The (001) surface of Hf2Sb [I4/mmm] (9.4 Å film) was studied in HSEsol (remark: doubtful: it includes the strain energy of another functional's geometry), where its surface energy σ equals 2.69 J m-2.
The (0 1 0) surface plane of CsHg2InSe4 [I222] (12.6 Å thick) was studied in r²SCAN, where its surface energy σ equals 0.13 J m-2.
Within HSE, the (101) surface of Sc3Ru2Al [P4/mmm] (9.2 Å film) is found to have a DOS within ~0.2 eV of E_F of 0.539 states/eV per atom.
Within GGA-PBEsol, PtNi2Cu3 [P3m1] is found to have a lattice parameter a of 2.586 angstrom, a c-axis lattice parameter of 12.28 angstrom, a ρ of 11.75 g cm⁻³, a mean NN distance of 2.488 angstrom and a minimum nearest-neighbour distance of 2.466 angstrom.
Within HSE, the (11-20) surface of Sr2NiCu [R3m] (8.3 Å film) is found to have an electron work function of 2.63 eV.
Within HSE03, the (11-20) surface plane of Cs5CuSb2 [R-3m] (9.5 Å thick) is found to have a computed VBM–CBM gap of 0.34 eV.
Cu-site Pt in Pd5AuCu2 [I4/mmm] (1/8 substitution) was studied in r2SCAN+rVV10, where its ΔE_sub equals 0.14 eV.
Within HISS, the (100) surface of Tl2PtCl5Br [I4mm] (10.4 Å film) is found to have a valence band maximum below the vacuum level of 8.11 eV.
Y-site Zr (next to 1 Bi, 2 P and 3 Te) in Y6BiP2Te3 [P-1] (1/18 substitution) was studied in HSE, where its DOS within ~0.4 eV of E_F equals 0.268 states/eV per atom.
Within HISS, the (0 1 0) surface plane of Ti5WGe2Si2 [Cmmm] (8.7 Å thick) (remark: doubtful: it includes the strain energy of another functional's geometry) is found to have a surface energy σ of 1.43 J m-2.
The (11-20) surface plane of NiAgCu4Al2 [R3m] (4.1 Å thick) was studied in HSE (remark: doubtful: it includes the strain energy of another functional's geometry), where its surface energy σ equals 1.26 J m-2.
Li-site Zn in LiSb3O8 [P21/c] (1/4 substitution) was studied in HSE, where its computed widest gap in the density of states around E_F equals 2.562 eV and its computed ε(lowest unoccupied) − ε(highest occupied) equals 0.000 eV.
Ir substituting for Ru in Ba3Ru2NiO9 [P-3m1] (1 in 4) was studied in GGA-PBEsol (remark: not the ground state; doubtful), where its DOS within ~0.4 eV of E_F equals 0.501 states/eV per atom, its spin polarisation near the Fermi level equals -2.72 %, its total spin magnetic moment of the cell equals 9.875 μ_B and its largest local spin magnetic moment μ_spin equals 1.568 μ_B.
Within r²SCAN, neutral interstitial Al in InGa5Al2N8 [P-4m2] (calculated in a cell of 32 atoms) is found to have a maximum host-atom displacement Δr_max of 0.685 angstrom.
C-site Si (next to 3 Ta and 3 V) in TiTa2VC3 [R3m] (1/12 substitution) was studied in r²SCAN, where its lattice parameter a equals 3.128 angstrom, its c-axis lattice parameter equals 29.61 angstrom, its average bond length at the dopant site (6 nearest neighbors) equals 2.437 angstrom and its volume change per atom equals 3.528 %.
KAg2VO4 [I-42m] was studied in HSE, where its mean atomic volume equals 15.8 Å³ per atom.
Within r²SCAN, Sr4In2Au6Sn7Ge [I-42m] is found to have an E_form of -0.54 eV/atom.
Mg-site Li in Mg2LaPt [Cmcm] (1/12 substitution) was studied in r2SCAN+SOC (remark: doubtful: it includes the strain energy of another functional's geometry), where its ΔE_sub equals 0.39 eV.
Within HISS, the (0001) surface of Au2Ga2Sn [P63/mmc] (19.1 Å film) (remark: doubtful: it includes the strain energy of another functional's geometry) is found to have a surface energy σ of 0.84 J m-2.
The (100) surface of CuSn2GaO4 [C2/m] (11.3 Å film) was studied in HSE, where its computed E_g^dir equals 2.407 eV.
Within rSCAN, Ta2Mo3CrN6 [C2/m] is found to have a computed VBM–CBM gap of 0.00 eV.
Within r2SCAN+SOC, the (0 0 1) surface plane of W3GaAl3Ge2 [C2] (13.3 Å thick) is found to have an electron work function of 4.38 eV.
The (1 0 0) surface plane of SrRhNiSb2 [P4/nmm] (8.9 Å thick) was studied in r²SCAN, where its mean NN distance equals 2.671 angstrom, its slab thickness between the outermost nuclei equals 7.172 angstrom and its minimum nearest-neighbour distance equals 2.474 angstrom.
A neutral Fe vacancy (site 6 of 6) in Fe14ZnGe [Cmmm] (32-atom cell, from the pure elements) was studied in vdW-DF-C09 (remark: doubtful: it includes the strain energy of another functional's geometry), where its defect formation enthalpy ΔH_f equals 2.34 eV.